First-principles data

LiBaN (P42/mmc, tetragonal) was studied in r²SCAN, where its net spin moment equals 0.0 μ_B/atom. Within r²SCAN, NiFe2NbO6 (R3) is found to have a net spin moment of 0.7 μ_B/atom. ThRuGa (P-62m, hexagonal) was studied in r²SCAN, where its net spin moment equals 0.0 μ_B/atom. Within r²SCAN, NaOH (Pnma, orthorhombic) is found to have a net spin moment of 0.0 μ_B/atom. Within r²SCAN, PtAu (P3m1, trigonal) is found to have a net spin moment of 0.0 μ_B/atom. K2Mn3S4 (Ibam, orthorhombic) was studied in r²SCAN, where its net spin moment equals 1.7 μ_B/atom. Within r2SCAN+rVV10, CsFeSeS (C2/m, monoclinic) is found to have a net spin moment of 0.0 μ_B/atom. VReCl6 (P-31m, trigonal) was studied in r²SCAN, where its net spin moment equals 0.0 μ_B/atom. MnFe3Co4 (Im-3m, cubic) was studied in GGA-PBE, where its net spin moment equals 2.3 μ_B/atom. Sm2Mg3Cd (P-3m1) was studied in r²SCAN (remark: 4f moments left out), where its net spin moment equals 0.0 μ_B/atom. Within r²SCAN, PbZrO3 (Amm2, orthorhombic) is found to have a net spin moment of 0.0 μ_B/atom. Ba2EuAsO6 (Fm-3m, cubic) was studied in r²SCAN, where its net spin moment equals 0.6 μ_B/atom. Within r²SCAN, Fe3NiAs4 (Pmc21) is found to have a net spin moment of 0.0 μ_B/atom. Within r2SCAN+rVV10, Fr2HfI6 (Fm-3m, cubic) is found to have a net spin moment of 0.0 μ_B/atom. Within r2SCAN+U, Fe2AuF3 (I-4m2, tetragonal) is found to have a net spin moment of 0.0 μ_B/atom. Fe3ICl5 (P31m) was studied in r2SCAN+rVV10, where its net spin moment equals 0.0 μ_B/atom.